Simulation summary

The removal of one surface atom as SiF4(g) on rearranged form of amorphous Si3N4 with F and NH, after replacing 1.7 N per nm² by 3 F each (1.16 nm² cell) was studied in HSE06//r2SCAN+rVV10 (remark: not checked against measurements; a rebuilt layer, which a real surface needn't reach; an upper bound; one patch of a glass that a learned potential made), where its removal energy (at the easiest site found, with any ligands taken from the surface) equals 2.56 eV.

The removal of one surface atom as CH(g) on diamond(111), with one H on each top C atom, after adsorbing 2.3 H per nm² (0.88 nm² surface cell) was studied in rev-vdW-DF2//r2SCAN+rVV10 (remark: not checked against measurements; a rebuilt layer, which a real surface needn't reach; an upper bound), where its removal energy (at the easiest site found, with any ligands taken from the surface) equals 10.40 eV.

Within RPBE//r2SCAN+rVV10, the removal of one surface atom as NbCl5(g) on formerly bare NbN(100) after exchanging 2.6 N per nm² for Cl at 3 Cl per N (0.78 nm² surface cell) (remark: not checked against measurements; an upper bound) is found to have a removal energy (at the easiest site found, with any ligands taken from the surface) of 2.89 eV.

Within r2SCAN+rVV10, the removal of one surface atom as GaF3(g) on GaN(0001) with F at three quarters of a monolayer relative to top Ga, after HF adsorption of 1.9 per nm² (1.05 nm² surface cell) (remark: not checked against measurements; a rebuilt layer, which a real surface needn't reach; an upper bound; the polar slab has an unscreened field) is found to have a removal energy (at the easiest site found, with any ligands taken from the surface) of 5.15 eV.

The removal of one surface atom as GaH(g) on bare GaAs(110) following hydrogen adsorption, 1.5 × 10¹⁴ cm⁻² H added (1.35 nm² surface cell) was studied in rev-vdW-DF2//r2SCAN+rVV10 (remark: not checked against measurements; an upper bound), where its removal energy (at the easiest site found, with any ligands taken from the surface) equals 3.01 eV.

Within rev-vdW-DF2//r2SCAN+rVV10, the removal of one surface atom as Zr(g) on bare ZrN(100) following hydrogen adsorption, 4.8 × 10¹⁴ cm⁻² H added (0.84 nm² surface cell) (remark: not checked against measurements; a rebuilt layer, which a real surface needn't reach; an upper bound) is found to have a removal energy (at the easiest site found, with any ligands taken from the surface) of 9.96 eV.

The removal of one surface atom as Rh(g) on Br/Rh(100) with 7.0 Br atoms nm⁻² adsorbed on the originally clean surface (1.15 nm² surface cell) was studied in RPBE//r2SCAN+rVV10 (remark: not checked against measurements; an upper bound; its electronic state is in doubt; r2SCAN+rVV10's magnetism here may be an artefact), where its removal energy (at the easiest site found, with any ligands taken from the surface) equals 4.79 eV.

The removal of one surface atom as GeCl(g) on Ge(100)-(2×1)-Cl with Cl–Ge–Ge–Cl dimers, after uptake of 0.8 O per nm² (1.28 nm² surface cell) was studied in r2SCAN+rVV10 (remark: not checked against measurements; a rebuilt layer, which a real surface needn't reach; an upper bound), where its removal energy (at the easiest site found, with any ligands taken from the surface) equals 4.50 eV.

Within rev-vdW-DF2//r2SCAN+rVV10, the removal of one surface atom as AuCl(g) on Cl/Au(100) with 8.9 Cl atoms nm⁻² adsorbed on the originally clean surface (1.34 nm² surface cell) (remark: not checked against measurements; a rebuilt layer, which a real surface needn't reach; an upper bound) is found to have a removal energy (at the easiest site found, with any ligands taken from the surface) of 2.27 eV.

The removal of one surface atom as H2O(g) on initially bare α-MoO3(010), after adsorbing 10.8 HF per nm² (1.29 nm² cell) was studied in r2SCAN+rVV10 (remark: not checked against measurements; a rebuilt layer, which a real surface needn't reach; an upper bound; the slab may be too thin), where its removal energy (at the easiest site found, with any ligands taken from the surface) equals 0.93 eV.

Within rev-vdW-DF2//r2SCAN+rVV10, the removal of one surface atom as Ru(g) on initially bare Ru(10-10), after adsorbing 6.5 H per nm² (0.92 nm² cell) (remark: not checked against measurements; an upper bound; its electronic state is in doubt; r2SCAN+rVV10's magnetism here may be an artefact) is found to have a removal energy (at the easiest site found, with any ligands taken from the surface) of 8.25 eV.

The removal of one surface atom as CoF3(g) on clean CoSi$_{2}$(111) (Si-Co-Si trilayer at the surface) after uptake of 3.6 F/nm² (1.10 nm² surface cell) was studied in r2SCAN+rVV10 (remark: not checked against measurements; an upper bound), where its removal energy (at the easiest site found, with any ligands taken from the surface) equals 8.10 eV.

Within RPBE//r2SCAN+rVV10, the removal of one surface atom as H2O(g) on initially bare Cu2O(111), after adsorbing 7.3 HCl per nm² (1.24 nm² cell) (remark: not checked against measurements; a rebuilt layer, which a real surface needn't reach; an upper bound) is found to have a removal energy (at the easiest site found, with any ligands taken from the surface) of 0.68 eV.

Within rev-vdW-DF2//r2SCAN+rVV10, the removal of one surface atom as Cu(g) on S/Cu(100) with 3.9 S atoms nm⁻² adsorbed on the originally clean surface (1.01 nm² surface cell) (remark: not checked against measurements; an upper bound) is found to have a removal energy (at the easiest site found, with any ligands taken from the surface) of 4.28 eV.

Within RPBE//r2SCAN+rVV10, the removal of one surface atom as H2O(g) on fluorinated anatase TiO2(101), with 5.2 terminal F and 5.2 bridging F per nm², after adsorbing 6.9 HF per nm² (1.16 nm² surface cell) (remark: not checked against measurements; a rebuilt layer, which a real surface needn't reach; an upper bound) is found to have a removal energy (at the easiest site found, with any ligands taken from the surface) of 0.43 eV.

Within r2SCAN+rVV10, the removal of one surface atom as LaF3(g) on La$_{2}$O$_{3}$(0001) (hexagonal), starting from the bare surface, with 3.3 O per square nanometre exchanged for 2 F apiece (1.20 nm² surface cell) (remark: not checked against measurements; a rebuilt layer, which a real surface needn't reach; an upper bound) is found to have a removal energy (at the easiest site found, with any ligands taken from the surface) of 7.75 eV.

Within rev-vdW-DF2//r2SCAN+rVV10, the removal of one surface atom as GeBr4(g) on pristine rutile GeO$_{2}$(110) after substitution of 2 Br for each of 3.7 O/nm² (1.07 nm² surface cell) (remark: not checked against measurements; a rebuilt layer, which a real surface needn't reach; an upper bound; sensitive to the slab's thickness; this coverage is unstable against its neighbours, or a lower structure was missed) is found to have a removal energy (at the easiest site found, with any ligands taken from the surface) of 0.74 eV.

Within r2SCAN+rVV10, the removal of one surface atom as H2O(g) on aminated monoclinic HfO2(001), with 3.8 bridging NH2 and 3.8 bridging OH per nm², after adsorbing 3.8 HF per nm² (1.05 nm² cell) (remark: not checked against measurements; a rebuilt layer, which a real surface needn't reach; an upper bound; the starting surface has a lower form) is found to have a removal energy (at the easiest site found, with any ligands taken from the surface) of 2.03 eV.

Within rev-vdW-DF2//r2SCAN+rVV10, the removal of one surface atom as H2O(g) on MgO(111) (hydroxylated, initial bridging OH: 13.1 nm⁻², HCl adsorbed: 1.1 nm⁻²) (0.92 nm² surface cell) (remark: not checked against measurements; an upper bound) is found to have a removal energy (at the easiest site found, with any ligands taken from the surface) of 0.68 eV.

Within r2SCAN+rVV10, the removal of one surface atom as SiCl3(g) on initially bare Si0.5Ge0.5(100), with buckled dimers (p(2×2)), after adsorbing 9.8 Cl per nm² (1.23 nm² cell) (remark: not checked against measurements; a rebuilt layer, which a real surface needn't reach; an upper bound; one random arrangement of the alloy) is found to have a removal energy (at the easiest site found, with any ligands taken from the surface) of 2.30 eV.

The removal of one surface atom as CBr4(g) on H-capped 4H-SiC(0001) with 9.2 H per nm² swapped for Br (one H on every top Si before exchange) (0.98 nm² surface cell) was studied in r2SCAN+rVV10 (remark: not checked against measurements; a rebuilt layer, which a real surface needn't reach; an upper bound; on the hexagonally stacked one of this polytype's two terraces), where its removal energy (at the easiest site found, with any ligands taken from the surface) equals 9.95 eV.

The removal of one surface atom as H2O(g) on initially bare α-Al2O3(1-102), after adsorbing 6.6 HBr per nm² (1.22 nm² cell) was studied in RPBE//r2SCAN+rVV10 (remark: not checked against measurements; a rebuilt layer, which a real surface needn't reach; an upper bound), where its removal energy (at the easiest site found, with any ligands taken from the surface) equals 1.65 eV.

The removal of one surface atom as Ti(g) on bare TiN(100) following sulfur adsorption, 5.6 × 10¹⁴ cm⁻² S added (0.71 nm² surface cell) was studied in RPBE//r2SCAN+rVV10 (remark: not checked against measurements; a rebuilt layer, which a real surface needn't reach; an upper bound), where its removal energy (at the easiest site found, with any ligands taken from the surface) equals 8.15 eV.

Within rev-vdW-DF2//r2SCAN+rVV10, the removal of one surface atom as SrF2(g) on TiO$_{2}$-terminated tetragonal SrTiO$_{3}$(001), initially bare, with 7.4 O per nm² each replaced by 2 F (1.21 nm² surface cell) (remark: not checked against measurements; a rebuilt layer, which a real surface needn't reach; an upper bound; the slab may be too thin) is found to have a removal energy (at the easiest site found, with any ligands taken from the surface) of 4.05 eV.

The removal of one surface atom as SiCl4(g) on Cl-substituted α-quartz SiO$_{2}$(0001) (4.9 O nm⁻² removed from the clean siloxane surface, 2 Cl added per O removed) (1.44 nm² surface cell) was studied in HSE06//r2SCAN+rVV10 (remark: not checked against measurements; a rebuilt layer, which a real surface needn't reach; an upper bound), where its removal energy (at the easiest site found, with any ligands taken from the surface) equals 0.66 eV.

The removal of one surface atom as RuO4(g) on initially bare RuAl(110), after adsorbing 12.0 O per nm² (1.00 nm² cell) was studied in r2SCAN+rVV10 (remark: not checked against measurements; a rebuilt layer, which a real surface needn't reach; an upper bound; r2SCAN+rVV10's magnetism here may be an artefact), where its removal energy (at the easiest site found, with any ligands taken from the surface) equals 20.80 eV.

Within rev-vdW-DF2//r2SCAN+rVV10, the removal of one surface atom as Ir(g) on N/Ir(100) with 10.2 N atoms nm⁻² adsorbed on the originally clean surface (1.18 nm² surface cell) (remark: not checked against measurements; a rebuilt layer, which a real surface needn't reach; an upper bound) is found to have a removal energy (at the easiest site found, with any ligands taken from the surface) of 8.67 eV.

Within HSE06//r2SCAN+rVV10, the removal of one surface atom as ZnF2(g) on fluorinated wurtzite-phase ZnO(10$\bar{1}$0) in a rearranged configuration with surface fluorine, at an adsorbed HF loading of 0.7/nm² (1.34 nm² surface cell) (remark: not checked against measurements; a rebuilt layer, which a real surface needn't reach; an upper bound) is found to have a removal energy (at the easiest site found, with any ligands taken from the surface) of 3.19 eV.

Within HSE06//r2SCAN+rVV10, the removal of one surface atom as SiF3(g) on clean adatom/rest-atom reconstructed Si(111)-(2×2) after uptake of 5.9 HF/nm² (1.53 nm² surface cell) (remark: not checked against measurements; a rebuilt layer, which a real surface needn't reach; an upper bound) is found to have a removal energy (at the easiest site found, with any ligands taken from the surface) of 3.06 eV.

Within RPBE//r2SCAN+rVV10, the removal of one surface atom as PO(g) on bare InP(110) following oxygen adsorption, 16.3 × 10¹⁴ cm⁻² O added (1.47 nm² surface cell) (remark: not checked against measurements; a rebuilt layer, which a real surface needn't reach; an upper bound) is found to have a removal energy (at the easiest site found, with any ligands taken from the surface) of 4.42 eV.

Within HSE06//r2SCAN+rVV10, the removal of one surface atom as ZrBr4(g) on hydroxylated monoclinic ZrO2(001), with 7.5 bridging OH per nm², after replacing 5.6 OH per nm² by Br (1.07 nm² cell) (remark: not checked against measurements; an upper bound) is found to have a removal energy (at the easiest site found, with any ligands taken from the surface) of 2.19 eV.

Within RPBE//r2SCAN+rVV10, the removal of one surface atom as Al(g) on I/Al(100) with 0.8 I atoms nm⁻² adsorbed on the originally clean surface (1.27 nm² surface cell) (remark: not checked against measurements; an upper bound) is found to have a removal energy (at the easiest site found, with any ligands taken from the surface) of 3.27 eV.